Ba3SrS6 [Imm2]; PBEsol (remark: doubtful: the cell and its end members may not have kept one structure); energy of mixing from Ba2S3 and Sr2S3 in the I41md structure: 4.006 meV/atom
BaSrS3 [I41md]; WC (remark: doubtful: it includes the strain energy of another functional's geometry); energy of mixing from Ba2S3 and Sr2S3 in the I41md structure: 23.69 meV/atom
BaSr3S6 [Imm2]; r2SCAN; energy of mixing from Ba2S3 and Sr2S3 in the I41md structure: 15.14 meV/atom